## unpassivated Si(100) surface, p(2×2) reconstruction with buckled dimers, etch step (*Si)2(*SiF)SiF → the surface without it + SiF2(g) (SiF2 leaving, with its neighbour's F; once the site has reacted with 1 F2), cell area 1.18 nm²
rev-vdW-DF2//r²SCAN+rVV10 results
remark: r2SCAN+rVV10 missed its lab check on desorption; for the first to leave a perfect terrace; other bonds change too
reaction energy to the separated products: 4.08 eV

## RhH(CO)4 + H → Rh(CO)4 + H2 reaction with all species adsorbed on Rh(111)
r²SCAN+rVV10//rev-vdW-DF2 results
remark: this method puts whole depositions too far uphill; a bond is so stretched that an adsorbate may be little more than its pieces; a ligand is bound by another atom than usual; the slab's lower magnetic state isn't used
reaction energy E_rxn, non-interacting separate adsorbates: -0.31 eV

## conversion of the ring substituent C(CH)(CH2) to C(C)(CH2) in adsorbed cyclo[C(C(CH)(CH2))CH(O)CHC(C)CHCH] by O*, with formation of OH*, on Ru(0001)
RPBE//rev-vdW-DF2 results
remark: not checked against measurements
reaction energy E_rxn, non-interacting separate adsorbates: 0.50 eV

## HCO* -> CO* + H* on IrSi(011) with Si termination, in the b < a < c setting
RPBE//rev-vdW-DF2 results
remark: not checked against measurements
reaction energy E_rxn, non-interacting separate adsorbates: -0.16 eV

## CCHCHCHCC(ads) → CCHCHCHC(ads) + C(ads) on Ir(111)
r²SCAN+rVV10//rev-vdW-DF2 results
remark: not checked against measurements
reaction energy E_rxn, non-interacting separate adsorbates: -0.75 eV

## reaction TaH3Cp2* → TaH2Cp2* + H* on Si-terminated TaSi2(10-12)
rev-vdW-DF2 results
remark: this method puts whole depositions too far uphill
reaction energy E_rxn, non-interacting separate adsorbates: -0.94 eV

## amorphous SiO2 with a methylated surface, used as a model of SiOCH, having 2.8 Si-CH3 and 1.4 OH per square nanometer, reaction EtOH → OEt* + H* (by O-H scission, opening one of the surface's Si-O bonds; EtOH = ethanol), supercell area of 1.45 nm²
ωB97M-V//r²SCAN+rVV10 with a CCSD(T) cluster correction results
remark: not checked against measurements; one patch of a glass that a learned potential made; the slab may have a lower form
ΔE, separated reactants → adsorbed products: -0.86 eV

## a-Al2O3 with a surface OH coverage of 7.2 per nm², reaction O-[C6H15Si]* + MoO2Cl2 → O-MoOCl2(O[C6H15Si])* at a full inhibitor layer of butyl(dimethylamino)dimethylsilane (bound by SiMe2(nBu)(NMe2) + H* → SiC6H15* + C2H7N; 2.7 per nm²), less one molecule per cell,, supercell area of 1.11 nm²
optB88-vdW//r²SCAN+rVV10 results
remark: not checked against measurements; one patch of a glass that a learned potential made; the reference layer relaxed to a lower form; the slab has a lower form
ΔE, separated reactants → adsorbed products: -1.22 eV

## breakdown of MoO(C6H6) already adsorbed on molybdenum (321) into MoO* and C6H6*
r²SCAN+rVV10//rev-vdW-DF2 results
remark: this method puts whole depositions too far uphill
reaction energy E_rxn, non-interacting separate adsorbates: 0.21 eV

## amorphous LaAlO3, reaction La-O + HF → La-F + H-O of one molecule with one La-O bond, mean over 3 typical bonds
rev-vdW-DF2 on r²SCAN+rVV10 geometries results
remark: the same calculation in r2SCAN+rVV10 missed its lab check on reaction energies; a learned potential made the glass; the search is unsure in glasses with a metal; many such bonds gave no path
reaction energy relative to the gas-phase molecule and the pristine glass (negative = exothermic): -0.79 eV

## bare Si0.5Ge0.5(100), with buckled dimers (p(2×2)), reaction BCl3 → BCl2* + Cl*, 1.22 nm² cell
r²SCAN+rVV10 results
remark: not checked against measurements; one random arrangement of the alloy
ΔE, separated reactants → adsorbed products: -1.95 eV

## θ-CuAl2(001), Al-terminated: cyclo[CCH2CH2CHCHCHCH2CH]* → cyclo[CCH2CHCHCHCHCH2CH]* + H*
rev-vdW-DF2 results
remark: not checked against measurements
reaction energy E_rxn, non-interacting separate adsorbates: 0.65 eV

## reaction MoH2Cp2* → MoH2(Cp)* + (Cp)* on Si-terminated tetragonal MoSi2(112)
RPBE//rev-vdW-DF2 results
remark: this method puts whole depositions too far uphill; the surface itself rearranges
reaction energy E_rxn, non-interacting separate adsorbates: -1.10 eV

## *CH3C(CH)CH3 → *CH3C(C)CH3 + *H over Ni(111)
optB88-vdW//rev-vdW-DF2 results
remark: not checked against measurements
reaction energy E_rxn, non-interacting separate adsorbates: -0.42 eV

## *CH2NH → *CHNH + *H over Cu(111)
optB88-vdW//rev-vdW-DF2 results
remark: not checked against measurements
reaction energy E_rxn, non-interacting separate adsorbates: 0.56 eV

## β-Si3N4(0001) surface with 6.0 NH2/nm² and 6.0 NH/nm², reaction N-H* + N-SiH2(NHtBu)* → (N)2SiH2* + tBuNH2 (later ligand exchange; following N-H* + SiH2(NHtBu)2 → N-SiH2(NHtBu)* + tBuNH2; the grafted Si is bonded to one NH of the surface), surface supercell of 1.50 nm²
RPBE//r²SCAN+rVV10 results
remark: not checked against measurements
reaction energy to the separated products: 0.23 eV
surface reaction energy excluding product desorption: 0.39 eV
ΔE_des of the gaseous product: -0.16 eV

## reaction Mo((CH3)3CN)2(N(CH3)2)2(NH)* + H* → Mo((CH3)3CN)2(N(CH3)2)(NH)* + HN(CH3)2* on Mo/N-terminated β-Mo2N(001)
optB88-vdW//rev-vdW-DF2 results
remark: this method puts whole depositions too far uphill; the program warned about an electronic state
reaction energy E_rxn, non-interacting separate adsorbates: -1.51 eV

## breakdown of CH2OH already adsorbed on cobalt (0001) into CH2* and OH*
r²SCAN+rVV10//rev-vdW-DF2 results
remark: not checked against measurements
reaction energy E_rxn, non-interacting separate adsorbates: -0.97 eV

## breakdown of SiH2N(CH3)2 already adsorbed on tungsten (110) into N(CH3)2* and SiH2*
RPBE//rev-vdW-DF2 results
remark: not checked against measurements
reaction energy E_rxn, non-interacting separate adsorbates: -0.26 eV

## amorphous MoO3 with 4.1 OH/nm² (model of the native oxide on Mo), reaction O-H* + Ru(acac)3 → O-Ru(acac)2* + Hacac (Ru(acac)3 = tris(acetylacetonato)ruthenium), supercell area of 1.46 nm²
r²SCAN+rVV10 results
remark: not checked against measurements; one patch of a glass that a learned potential made
ΔE, separated reactants → separated products: -1.08 eV

## amorphous SiN:H network in which H makes up 20% of the atoms (Si44N62H26 cell), reaction Si-H + HF → Si-F + H2 of one molecule with one Si-H bond, one bond (1.47 Å) selected as representative, nearest neighbors of the attacked Si: H 1.47 Å, N 1.72 Å, N 1.75 Å, N 1.85 Å, leaving H bonded to 1 Si
PBE0-D3(BJ) on r²SCAN+rVV10 geometries results
remark: the same calculation in r2SCAN+rVV10 missed its lab check on reaction energies; the glass is a bond-switching model
E(reacted glass) + E(gas-phase by-product) − E(pristine glass) − E(gas-phase reactant): -1.20 eV

## splitting of chemisorbed AlHF2 into adsorbed AlHF and a fluorine adatom on Al-terminated RuAl(100)
RPBE//rev-vdW-DF2 results
remark: this method puts whole depositions too far uphill
reaction energy E_rxn, non-interacting separate adsorbates: 0.37 eV

## CH3OH(ads) → CH3O(ads) + H(ads) on Si-terminated C54-phase TiSi2(111)
RPBE//rev-vdW-DF2 results
remark: not checked against measurements
reaction energy E_rxn, non-interacting separate adsorbates: -0.64 eV

## reaction AlH2(MeCp)* → AlH2* + (MeCp)* on Al/Sc-terminated Al3Sc(111)
RPBE//rev-vdW-DF2 results
remark: this method puts whole depositions too far uphill
reaction energy E_rxn, non-interacting separate adsorbates: -0.47 eV